DFT results

## rhombohedral BaTiO3(11-20)/cubic HfO2(110) interface
r²SCAN+rVV10 with HSE06 band edges results
band offset VBM(film) − VBM(substrate): -0.484 eV
band offset CBM(film) − CBM(substrate): -2.25 eV

## Pnma NiSi(001) on Pm-3m SrZrO3(100)
r²SCAN+rVV10 results
remark: this method failed a lab check: work of separation
ideal work of separation: 1.80 J m⁻²

## Ir2B [P6_3/mmc]
DFT (r2SCAN) results
magnetization M: 0.0 μB/atom

## Pd2B [Pnnm]
DFT (r2SCAN) results
Wad on MgO(001) (r2SCAN): 0.65 J m⁻²

## vertical WTe2/ZrS2 heterostructure of monolayers
r²SCAN+rVV10 with HSE06 band edges results
remark: unreliable, as it has next to no gap; this method failed a lab check: barrier for holes
band offset VBM(bottom layer) − VBM(top layer): -2.05 eV

## Fm-3m Au(110) on Pnma LaLuO3(100)
r²SCAN+rVV10 with HSE06 band edges results
remark: this method failed a lab check: a barrier's change between two metals on one substrate
n-type Schottky barrier: 3.87 eV
p-type Schottky barrier: 2.69 eV

## tetragonal Sr3SiO5(101)/tetragonal BPO4(100) interface
r²SCAN+rVV10 results
ideal work of separation: 1.57 J m⁻²
minimum interfacial distance: 1.35 angstrom
interface dipole barrier: -2.79 eV

## rhombohedral RbLaO2(0001)/hexagonal MoTe2(0001) interface
r²SCAN+rVV10 with HSE06 band edges results
band offset VBM(film) − VBM(substrate): 0.140 eV
band offset CBM(film) − CBM(substrate): 3.68 eV

## CdSe–CdS heterointerface, strained to CdS0.5Se0.5 (001)
HSE06 + spin-orbit coupling results
band offset CBM(second layer) − CBM(first layer): 0.137 eV
band offset VBM(first layer) − VBM(second layer): 0.509 eV
calculated bandgap of the first layer: 1.35 eV
calculated bandgap of the second layer: 2.00 eV

## palmierite-type Sr3V2O8(01-12)/tetragonal NiF2(100) interface
r²SCAN+rVV10 results
ideal work of separation: 1.17 J m⁻²
minimum interfacial distance: 1.95 angstrom
interface dipole barrier: -1.61 eV

## bcc Li(110)/rhombohedral B6As(10-11) interface
r²SCAN+rVV10 results
remark: this method failed a lab check: work of separation
ideal work of separation: 2.82 J m⁻²

## cubic CoSi2(110)/orthorhombic NaAlF4(010) contact, coincidence cell 2
r²SCAN+rVV10 with HSE06 band edges results
remark: this method failed a lab check: a barrier's change between two metals on one substrate
n-type Schottky barrier: 4.30 eV
p-type Schottky barrier: 4.99 eV

## Immm LiC(011) on P21 HfZrO4(001) [ferroelectric hafnia (100)]
r²SCAN+rVV10 results
ideal work of separation: 1.22 J m⁻²
minimum interfacial distance: 1.81 angstrom
interface dipole barrier: -1.64 eV

## R-3c GaF3(01-12) on Pmc21 InGaN2(010) [wurtzite (10-10)]
r²SCAN+rVV10 results
ideal work of separation: 1.40 J m⁻²
minimum interfacial distance: 1.88 angstrom
interface dipole barrier: 2.33 eV

## trigonal Mg4Ta2O9(0001)/cubic AlSb(111)A interface, coincidence cell 2
r²SCAN+rVV10 with HSE06 band edges results
band offset VBM(film) − VBM(substrate): -4.16 eV
band offset CBM(film) − CBM(substrate): 0.173 eV

## rhombohedral LaAlO3(0001)/tetragonal MgF2(101) interface
r²SCAN+rVV10 with HSE06 band edges results
band offset VBM(film) − VBM(substrate): 2.89 eV
band offset CBM(film) − CBM(substrate): -1.50 eV